Calculated properties

non-crystalline Ga-Zn oxide of metal composition Ga:Zn = 2:1, O atom (of a hydroxyl; neighbours Ga at 1.84 Å (which has 4 O), Zn at 2.00 Å (4 O); H at 0.973 Å; 0.97 Å from the defect) at interstitial H (charge +1; as a hydroxyl; nearest metals Ga at 2.5 Å, Zn at 2.6 Å, Ga at 3.2 Å, Zn at 3.3 Å and Ga at 3.3 Å), 1 eV line broadening, absolute energy scale set by the measured peak of ZnO by r2SCAN with a full core hole (remark: not checked against measurements; a learned potential made the glass; includes a lasting rearrangement of the glass) => O K-edge XAS cross section at the maximum of the sole peak 1.55 Mb
layered hexagonal (held flat) Al0.67Sc0.33N with Y on 16.7% of the cation sites, clamped to the wurtzite phase's (0001) plane at 0% biaxial strain, one quasi-random Al24Sc16Y8N48 cell by r2SCAN+rVV10 => effective coordination of Al atoms 3.5, average first-shell bond length of Al 1.887 angstrom, effective coordination of Sc atoms 4.4, average first-shell bond length of Sc 2.086 angstrom, effective coordination of Y atoms 4.6, average first-shell bond length of Y 2.212 angstrom
acetylacetone (enol) adsorbed on bare β-Si3N4(10-10), coverage 0.76 × 10¹⁴ cm⁻², molecular state by HSE06-D3//r2SCAN+rVV10 (remark: not checked against measurements; at best metastable, as a reacted form is lower in r2SCAN+rVV10; a bond of the surface opens) => adsorption energy, defined as E(adsorbate/surface) − E(surface) − E(free adsorbate) -3.04 eV
alpha-aluminum(III) oxide (R-3c), Ir at the Al position (IrAl), charge -3, spin 1/2, about C1 symmetry, nucleus: O with 3 Al at 1.78 to 1.88 Å, 2.55 Å from the atom with the most spin by r2SCAN on HSE06 geometries (remark: this charge is never the stable one; in a test radical the isotropic part was over 25% off the all-electron value) => ¹⁷O isotropic hyperfine coupling constant -17.6 MHz, anisotropic part b of the ¹⁷O hyperfine interaction (A∥ = a_iso + 2b) -3.55 MHz
reaction chd* → cyclo[CH2CHCHCHCHCH]* + H* on Ru(0001) precovered with 1.3 hfac per nm², 1.59 nm² cell, chd: 1,3-cyclohexadiene, hfac: hexafluoroacetylacetonate by optB88-vdW//rev-vdW-DF2 (remark: the same calculation in rev-vdW-DF2 missed its lab check on clean surfaces' barriers; the clean surface's cell may differ in width) => ETS(covered) − ETS(clean), both relative to the gas phase -0.35 eV
gas-phase ion-pair formation e⁻ + HfCl(NMe2)3 → HfCl(NMe2)2⁻ + NMe2⁺ (rearranged) + e⁻ by r2SCAN-D4//ωB97X-D3(BJ) (remark: not checked against measurements) => thermochemical threshold Eth(0 K) 9.65 eV
bare MgO(100), ligand transfer O* + GeF4 → O-GeF3* + F*, which hands F to a top Mg atom (originally bonded to 5 O), 1.41 nm² cell by HSE06-D3(BJ)//r2SCAN+rVV10 (remark: not checked against measurements; a lower path may exist; the saddle may be that of another motion) => Ea from the adsorbed state 2.20 eV, ETS − E_separated reactants -0.25 eV, activation barrier in the reverse direction 0.05 eV
bare CoSi2(111), ending in a Si-Co-Si trilayer, ordered monolayer of the phosphonic acid C12H27O3P (R-PO(OH)2 → RPO3H* + ½ H2, R = dodecyl), 4.1 × 10¹⁴ molecules/cm², 2 per cell by rev-vdW-DF2 (remark: not checked against measurements) => bare-surface work function Φ0 5.32 eV
Rh(hfac)(CO)2(ads) → Rh(hfac)(CO)(ads) + CO(ads) on Rh(111) bearing 7.6 H atoms per square nanometre, 1.57 nm² cell, hfac: hexafluoroacetylacetonate by rev-vdW-DF2 (remark: this method missed its lab check on clean surfaces' barriers; the barrier may be too high, as the path starts above the reactants' lowest state) => activation energy (Ea) relative to the adsorbed reactant state 0.29 eV, ETS − E(gas-phase reactant) -2.78 eV, ETS(covered) − ETS(clean), both relative to the gas phase 0.20 eV
a single In adatom at a close-packed step of Ag(100) by RPBE (remark: the same calculation in r2SCAN+rVV10 missed its lab check on barriers) => Ea for hopping on the upper terrace 0.240 eV, hopping activation energy along the base of the step 0.158 eV, activation energy for hopping down over the step edge, starting at the upper edge 0.356 eV, saddle-point energy for hopping down the step relative to the terrace-diffusion saddle point 0.168 eV, push-out barrier for step descent, from the upper edge 0.292 eV, Ehrlich–Schwöbel barrier via atomic exchange (saddle-point energy at the step minus that on the terrace) 0.103 eV
non-crystalline Ga-Zn oxide of metal composition Ga:Zn = 1:2, O atom (bonded to 3 Ga; 3.97 Å from the defect) at interstitial H (charge +1; as a hydroxyl; nearest metals Ga at 2.5 Å, Zn at 2.5 Å, Zn at 2.8 Å, Ga at 3.0 Å and Zn at 3.3 Å) by HSE06 on r2SCAN geometries (remark: such values missed their lab check; a learned potential made the glass; includes a lasting rearrangement of the glass) => C_Q (e²qQ/h) of ¹⁷O 6.53 MHz
ZrB2 (P6/mmm), AlB2-type structure, in tension along [2-1-10], other stresses relaxed by r²SCAN (remark: past the first instability in r2SCAN) => lateral strain in the [0001] direction at 12.5% elongation -3.0 %, lateral strain in the [0001] direction at 15% elongation -3.4 %, lateral strain in the [0001] direction at 17.5% elongation -3.8 %, lateral strain in the [0001] direction at 20% elongation -4.2 %, lateral strain in the [0001] direction at 22.5% elongation -4.5 %, lateral strain in the [0001] direction at 25% elongation -4.8 %
amorphous indium gallium zinc oxide with an atomic ratio of In:Ga:Zn = 1:3:6, O atom (bonded to 1 Ga and 2 Zn at 1.82 to 2.03 Å), no defects, quench #8 by r2SCAN with semicore states (remark: such values missed their lab check; a learned potential made the glass) => C_Q (e²qQ/h) of ¹⁷O -4.54 MHz
ferroelectric orthorhombic hafnium(IV) oxide, defect pair of C at the O position and Mg at the Hf position (CO–MgHf), charge +1, spin 1/2, on the O site with 3 Hf at a mean 2.10 Å, about C1 symmetry, nucleus: Mg with 6 O at 1.96 to 2.34 Å and 1 C at 2.22 Å, part of the defect, 2.22 Å from the atom with the most spin by DD-PBE0 on HSE06 geometries (remark: the electron may be partly the host's own) => spin-up minus spin-down electron count in the atom's Voronoi cell 0.022 electrons
PH3 on the α-cristobalite SiO2(101) facet with 4.9 Si–H bonds per nm², coverage 0.61 × 10¹⁴ cm⁻², molecular state by HSE06-D3//r2SCAN+rVV10 (remark: not checked against measurements) => adsorption energy, defined as E(adsorbate/surface) − E(surface) − E(free adsorbate) -0.24 eV
w-aluminium nitride, Li at the Al position (LiAl), charge +1, spin 3/2, about C3v symmetry, nucleus: N with 3 Al at 1.89 to 1.92 Å and 1 Li at 2.09 Å, with the most spin, mean of 3 alike by HSE06 => ¹⁴N isotropic hyperfine coupling constant 6.19 MHz, dipolar hyperfine coupling T of ¹⁴N (A∥ = A_iso + 2T) 11.2 MHz, quadrupolar coupling constant CQ for nitrogen-14 5.42 MHz, quadrupolar asymmetry parameter ηQ 0.01, spin-up minus spin-down electron count in the atom's Voronoi cell 0.721 electrons, l = 0 projected spin population in the atom's PAW sphere 0.016 electrons
amorphous indium gallium zinc oxide with an atomic ratio of In:Ga:Zn = 1:4:1, In atom (bonded to 6 O; 3.89 Å from the defect) at interstitial H (charge -1; as H on metal; nearest metals In at 1.7 Å, Ga at 2.6 Å, In at 2.7 Å, Ga at 2.8 Å and Zn at 2.8 Å) by LAK on r2SCAN geometries (remark: such values missed their lab check, which had only other elements; a learned potential made the glass; usually not the lowest form at this charge; the sign means little, as η is near 1) => ¹¹⁵In NMR quadrupolar coupling parameter C_Q 226 MHz
amorphous In-Ga-Zn oxide (In:Ga:Zn = 2:1:3), In atom (bonded to 6 O; 3.21 Å from the defect) at interstitial H (charge -1; as H on metal; nearest metals Zn at 1.6 Å, Zn at 1.7 Å, Zn at 2.8 Å, Zn at 2.8 Å and Ga at 3.0 Å) by r²SCAN (remark: not checked against measurements; a learned potential made the glass; usually not the lowest form at this charge; without the cell's charged background, about 0.2 eV higher per unit of positive charge; with the core hole its sign may differ) => initial-state In 1s core-level binding energy shift relative to the In average in the defect-free film -0.28 eV, In 1s BE shift (initial state only, same atom, defective minus pristine) 0.02 eV
pristine Co(0001), ordered monolayer of the alkyne C12H5F17 (R-C≡CH → RCC* + ½ H2, R = 1H,1H,2H,2H-perfluorodecyl), 2.72 × 10¹⁴ molecules/cm², 1 per cell by optB88-vdW on rev-vdW-DF2 geometries (remark: not checked against measurements; noisy by about 0.05 eV) => bare-surface work function Φ0 5.23 eV
polar orthorhombic (Pca21) HfO2 with Sc on 6.25% of the cation sites and Mo on 3.12% of the cation sites, stress-free, one quasi-random Hf29Sc2MoO64 cell by HSE06 (remark: not checked against measurements) => VRH bulk modulus 195 GPa, GH 111 GPa
reaction Ni(tmeda)(C2H5)Cl* → Ni(tmeda)(C2H4)Cl* + H* on Ni(111), tmeda: tetramethylethylenediamine by harmonic transition-state theory on r2SCAN+rVV10//rev-vdW-DF2 (remark: the same calculation in rev-vdW-DF2 missed its lab check on barriers) => log10(kf/s⁻¹) at 200 °C 7.5, log10(kf/s⁻¹) at 300 °C 8.4, log10(kf/s⁻¹) at 400 °C 9.1, log10(k_rev/s⁻¹) at 300 °C, per site at unit coverages 3.7
HfZrO4 (hafnium zirconate) (Pc), defect pair of Ta at the Hf position and an O vacancy (TaHf–VO), ferroelectric orthorhombic phase with alternating (001) planes of Hf and Zr, q = 0, S = 1/2, at the O site neighboring 2 Hf and 2 Zr at 2.19 Å on average, near-C1 symmetry by r2SCAN on HSE06 geometries => total hafnium spin population 0.05 electrons, total oxygen spin population 0.25 electrons, total tantalum spin population 0.54 electrons, total zirconium spin population 0.16 electrons
amorphous In-Zn oxide (In:Zn = 1:2), Zn atom (with a share of the trapped electrons; neighbours O at 1.94, 2.03 and 2.03 Å; nearest metal Zn at 2.47 Å; 1.72 Å from the defect) at an O vacancy (charge 0; the missing O was bonded to 5 Zn; nearest metals Zn at 1.7 Å, Zn at 1.8 Å, Zn at 2.0 Å, Zn at 2.1 Å and Zn at 2.5 Å) by r²SCAN (remark: not checked against measurements; a learned potential made the glass; it may ionize in a larger cell; with the core hole its sign may differ) => initial-state Zn 1s core-level binding energy shift relative to the Zn average in the defect-free film 0.66 eV, Zn 1s BE shift (initial state only, same atom, defective minus pristine) 0.38 eV
V2AlC (vanadium aluminium carbide) (P63/mmc), Ti interstitial migration by HSE06 on r2SCAN geometries (remark: not checked against measurements; a hybrid on so coarse a k-mesh is unreliable in a metal) => barrier to migration parallel to the (001) plane 1.70 eV
non-crystalline Ga-Zn oxide of metal composition Ga:Zn = 5:1, Ga atom (bonded to 4 O; 3.61 Å from the defect) at interstitial H (charge -1; as a hydroxyl; nearest metals Zn at 2.5 Å, Ga at 2.5 Å, Ga at 2.5 Å, Ga at 2.6 Å and Ga at 2.8 Å) by LAK on r2SCAN geometries (remark: such values missed their lab check; a learned potential made the glass; metals trap two of the electrons; includes a lasting rearrangement of the glass) => ⁷¹Ga C_Q -9.7 MHz
TaN (tantalum(III) nitride) (Fm-3m), free-standing (111) slab, 1.14 nm thick,, 9-atomic-layer slab with two Ta-terminated surfaces by RPBE on rescaled r2SCAN geometries (remark: not checked against measurements) => energy per atom relative to the bulk crystal at 0 K (excess atoms referenced to Ta metal) 0.260 eV per atom, nominal-area surface energy γ (0 K, excess atoms at the chemical potential of bulk Ta metal) 2.20 J m⁻²
wurtzite-type AlN with yttrium substituted on 8.33% of the cation sites, (0001) film, -2% biaxial strain, Al44Y4N48 SQS cell, homogeneous polarization switching via the h-BN-like structure by HSE06 on r2SCAN+rVV10 geometries (remark: not checked against measurements) => polarization switching barrier 558.3 meV per formula unit
diffusion of Si within the plane of the Σ3 (112)/[1-10] symmetric tilt GB of FCC Ir by RPBE (remark: the same calculation in r2SCAN missed its lab check) => migration barrier of the Si_Ir–V_Ir complex in the [1-10] direction 1.19 eV, migration barrier of the Si_Ir–V_Ir complex in the [11-1] direction 1.28 eV, barrier to silicon migration by an interstitial or interstitialcy mechanism along [1-10] 1.49 eV
monoclinic ZrO2 (P21/c), Sc on Zr's site next to Y on Zr's site, charge -1, spin 1/2, about C1 symmetry, nucleus: Sc with 7 O at 2.08 to 2.28 Å, part of the defect, 2.15 Å from the atom with the most spin by DD-PBE0 on HSE06 geometries (remark: transition-metal guests' couplings missed their lab check; this charge is never the stable one) => a_iso(⁴⁵Sc) -12.8 MHz, anisotropic hyperfine constant b of ⁴⁵Sc (A∥ = a + 2b) 0.34 MHz
amorphous indium gallium zinc oxide with an atomic ratio of In:Ga:Zn = 1:1:2, H atom (neighbours Ga at 1.69 Å (which has 4 O), Zn at 1.72 Å (2 O); nearest O at 2.44 and 2.51 Å) at an O vacancy with one H 2.4 Å away (charge -1; as H on metal; the missing O was bonded to 1 In, 1 Ga and 2 Zn; the metals nearest to the vacant site are Zn at 1.5 Å, Zn at 1.6 Å, In at 2.0 Å, Ga at 3.0 Å and Ga at 3.6 Å) by HSE06 on r2SCAN geometries (remark: such values missed their lab check, which had only other elements; a learned potential made the glass; it may ionize in a larger cell; metals trap two of the electrons, and in HSE06 such forms are almost never as stable as charge +1; includes a lasting rearrangement of the glass) => ²H quadrupolar coupling constant (C_Q) 0.072 MHz, ηQ 0.22
hexagonal gallium mononitride, Rh at the Ga position (RhGa), charge +1, spin 1/2, about C1 symmetry, nucleus: Ga with 4 N at 1.93 to 1.98 Å, 3.25 Å from the atom with the most spin by r2SCAN on HSE06 geometries => ⁶⁹Ga quadrupole coupling constant 12.2 MHz, spin-up minus spin-down electron count in the atom's Voronoi cell 0.008 electrons
the reaction Mo(C6H6)2* → Mo(C6H6)* + C6H6* on Si-terminated tetragonal MoSi2(112) precovered with 6.1 Cl per nm², 1.65 nm² cell by harmonic transition-state theory on rev-vdW-DF2 (remark: this method missed its lab check on clean surfaces' barriers; the barrier may be too high, as the path starts above the reactants' lowest state; the surface itself rearranges; the layer rearranges into a higher form than its reference, and a lower one may exist; the search may have missed a lower arrangement of the layer; may include a further rebuilding of the surface; only an estimate, as no saddle converged; may be too fast, as any rise to the separated fragments isn't counted) => base-10 logarithm of the reaction probability per incident gas molecule at 300 °C, if not blocked by the layer -15.9